trigonal NaRh3Ga2 (No. 164)
functional: DFT (r2SCAN)
bulk modulus B_0: 157 GPa